r2SCAN on HSE06 geometries predicts that the (v_{O} + Si_{Ge}) complex in rutile GeO2 (#136) (charge +1, spin 1/2, about C2v symmetry) (remark: this charge is never the stable one) has a total spin population on the Ge atoms of 0.52 electrons, a total spin population on the O atoms of 0.46 electrons and a total spin population on the Si atoms of 0.03 electrons.
r2SCAN on HSE06 geometries gives the (Na_{i} + Ge_{Si}) complex in low quartz (SiO2) (charge 0, spin 1/2, about C1 symmetry) (remark: this charge is never the stable one) a total spin population on the Ge atoms of 0.50 electrons, a total spin population on the Na atoms of 0.00 electrons, a total spin population on the O atoms of 0.49 electrons and a total spin population on the Si atoms of 0.01 electrons.
PBEsol on HSE06 geometries gives Sn on Ge's site next to interstitial H in diamond-cubic Ge (Fd-3m) (at the measured lattice, charge 0, spin 1/2, about C3v symmetry) (remark: this charge is never the stable one; not a gapped ground state in this method; sensitive to the k-mesh) a total spin population on the Ge atoms of 0.87 electrons, a total spin population on the H atoms of 0.05 electrons and a total spin population on the Sn atoms of 0.08 electrons.
PBEsol on HSE06 geometries predicts that Mn_{i} in zinc-blende Si0.5Ge0.5 (#216) (an ordered alloy, charge +1, spin 2, about C3v symmetry) has a total spin population on the Ge atoms of 0.37 electrons, a total spin population on the Mn atoms of 3.20 electrons and a total spin population on the Si atoms of 0.43 electrons.